First-principles data

Compound	Space group	Case	Method	Result
monoclinic Li4CaTeI4	C2/m, No. 12	-	r²SCAN	volume per atom 33.7 Å³/atom
PaOs3B	Pm-3m	along: 1 0 0	r²SCAN	ideal strength in ⟨100⟩ tension 46.7 GPa; ε at σ_max in tension 20 %